When substitutional nickel on the ruthenium site (Ni_Ru) in WC-type RuB (1 of 18 replaced) is calculated with PBEsol, the density of electronic states g(E) within roughly 0.4 eV on either side of the Fermi level is 0.351 states/eV per atom.
When P substituting for C (next to 3 Ta and 3 W) in TaWMo2C4 (P3m1) (1 in 16) is calculated with MS-B86bl, the density of electronic states g(E) within roughly 0.4 eV on either side of the Fermi level is 0.316 states/eV per atom.
We ran TM on substitutional zinc on the copper site (Zn_Cu) in orthorhombic Mg4La2PtCu (Amm2) (1 of 4 replaced) and found that its density of electronic states g(E) within roughly 0.4 eV on either side of the Fermi level is 0.612 states/eV per atom.
We ran HSE06 on neutral boron on the manganese site (B_Mn) in tetragonal Mg2MnIr5B2 (P4/mbm) (supercell size: 40 atoms) (remark: not the ground state) and found that its density of electronic states g(E) within roughly 0.4 eV on either side of the Fermi level is 0.234 states/eV per atom, its electron spin polarization in an energy window around EF is 10.30 %, its total magnetic moment per cell is 11.48 μ_B and its largest local magnetic moment (spin contribution) is 4.003 μ_B.
When neutral palladium on the tungsten site (Pd_W) in tetragonal Mg2WPd9 (P4/mmm) (supercell size: 48 atoms) is calculated with r²SCAN, the density of electronic states g(E) within roughly 0.4 eV on either side of the Fermi level is 0.748 states/eV per atom.
When substitutional tantalum on the scandium site (Ta_Sc) (14-fold site) in tetragonal Sc3VRu4 (P4/mmm) (1 of 12 replaced) is calculated with HSE06, the density of electronic states g(E) within roughly 0.4 eV on either side of the Fermi level is 0.299 states/eV per atom.
When substitutional iron on the tantalum site (Fe_Ta) (next to 5 Se and 1 Te) in monoclinic Ta2W2Se7Te (Pm) (1 of 4 replaced) is calculated with rVV10, the density of electronic states g(E) within roughly 0.4 eV on either side of the Fermi level is 0.405 states/eV per atom, the electron spin polarization in an energy window around EF is 11.27 % and the largest local magnetic moment (spin contribution) is 0.705 μ_B.
We ran LDA on rhombohedral TiTaCo3Cu (R3m) and found that its density of electronic states g(E) within roughly 0.4 eV on either side of the Fermi level is 1.337 states/eV per atom.
We ran r²SCAN on tetragonal Rh2Zn (I4/mmm) and found that its density of electronic states g(E) within roughly 0.4 eV on either side of the Fermi level is 1.124 states/eV per atom.
When Sc2Ti2N3 (P-1) is calculated with HSE06, the density of electronic states g(E) within roughly 0.4 eV on either side of the Fermi level is 0.296 states/eV per atom.
We ran r²SCAN+D3(BJ) on orthorhombic Ru2Ag3AuO10 (Pmm2) and found that its density of electronic states g(E) within roughly 0.4 eV on either side of the Fermi level is 0.264 states/eV per atom, its electron spin polarization in an energy window around EF is -15.54 %, its largest local magnetic moment (spin contribution) is 0.162 μ_B and its E_mix (ref. RuAg2O5 and RuAu2O5, both I4mm) is -30.31 meV/atom.
When 4Hb-TaS2 is calculated with TM, the density of electronic states g(E) within roughly 0.4 eV on either side of the Fermi level is 0.517 states/eV per atom.